HSE06 predicts that Bi4Se5S in C2/m has a calculated band gap of 0.51 eV.

HSE06 gives monoclinic Rh₂Ba₆AsBr₃ in C2/m a calculated band gap of 1.23 eV.